DFT results

[HSE06 hybrid DFT] a C dangling bond (backed by three Si) near the interface of SiO2 on the polar faces of 4H-SiC (model 2), 0.9 Å into the 4H-SiC from interface 2, the C face, (000-1), of 4H-SiC against SiO2 (remark: one site in one model; one charge is only metastable; this method failed its lab check): thermodynamic charge-state transition energy (+1/0) measured from the valence band top of 4H-SiC = -0.25 eV